r2SCAN+rVV10 gives a C atom (bonded to H, 2 C and Ru; one of 4 alike) of intact adsorbed Ru(EtCp)2 on bare Cu(100) (coverage 0.99 per nm²) (remark: partly dissociated, with a bond stretched by over 18%) a d(C–H) of 1.08 Å, a d_min(C–C) of 1.42 Å, a longest C–C bond length of 1.44 Å, a d(C–Ru) of 2.18 Å and a height h above the top non-H atom of the adsorbate-free slab of 4.0 Å.

r2SCAN+rVV10 gives a C atom (bonded to 3 H and In; one of 2 alike) of intact adsorbed InMe2Cl on α-cristobalite SiO₂(101) with 4.9 Q³ silanols/nm² (surface coverage 0.61 nm⁻²) a d(C–H) of 1.09 Å, a d(C–In) of 2.14 Å and a height h above the top non-H atom of the adsorbate-free slab of 2.9 Å.